formula; system; theory; remark; result
Ru(0001) slab, initially bare, with Br surface coverage of 15.9 atoms per square nanometre; removal of one surface atom as RuBr4(g), periodic surface cell, 0.76 nm² in area; RPBE//r2SCAN+rVV10; "not checked against measurements; a rebuilt layer, which a real surface needn't reach; an upper bound; r2SCAN+rVV10's magnetism here may be an artefact"; removal energy at the easiest site found, with any ligands taken from the surface 0.31 eV
α-quartz silica; lithium-nitrogen pair (Li_i–N_O), charge 0, atom: Li with 1 N at 1.93 Å, 3 O at 2.00 to 2.02 Å and 2 Si at 2.52 to 2.60 Å, part of the defect; r2SCAN; -; QTAIM atomic charge of Li in the ground state 0.86 e
gallium zinc oxide (amorphous, 5 Ga per 1 Zn); Ga atom (bonded to 4 O at 1.85 to 1.89 Å), defect-free, melt-quenched sample 1; HSE06 on r2SCAN geometries; "such values missed their lab check; a learned potential made the glass"; ⁷¹Ga quadrupole coupling C_Q (eQV_zz/h) -14.6 MHz
clean Au(111); ordered monolayer of the alkyne C10H18 (R-C≡CH → RCC* + ½ H2, R = octyl), Γ = 4.58 molecules nm⁻², 1/cell; optB88-vdW on rev-vdW-DF2 geometries; "this kind of calculation missed its lab check; such changes were mostly too negative; noisy by about 0.05 eV; without the herringbone reconstruction"; WF shift vs. uncoated substrate -2.14 eV
dissociative ionization of gaseous BHI2 into BI2 + H⁺ + 2 e⁻ by electron impact; -; PBE0-D3(BJ)//ωB97X-D3(BJ); not checked against measurements; 0 K thermochemical threshold energy 17.77 eV
an intermediate of the gas-phase protolysis TaCl5 + N2H4 → Ta(NH2NH)Cl4 + HCl; singlet, whose only reacting bonds are the old H-N and the new Ta-N; r2SCAN-D4//ωB97X-D3(BJ); not checked against measurements; enthalpy change from the free reactants at 298 K -34.3 kJ mol⁻¹
interstitial O at the Σ7 (321)[-111] symmetric tilt grain boundary in CsCl-type NiAl; 1.09 solute atoms per nm²; r2SCAN; not checked against measurements; E_seg (best site, relative to the matching site in bulk NiAl, negative if bound) -1.55 eV
OH-terminated α-Al2O3(0001) with a bridging OH density of 15.3 nm⁻²; ordered monolayer of the silanetriol C18H40O3Si (O-H* + R-Si(OH)3 → O-Si(OH)2R* + H2O, R = octadecyl), Γ = 5.11 molecules nm⁻², 1/cell; r2SCAN+rVV10 on rev-vdW-DF2 geometries; "this kind of calculation missed its lab check; such changes were mostly too negative; the silanes aren't cross-linked"; coating-induced vacuum level shift without band bending 1.03 eV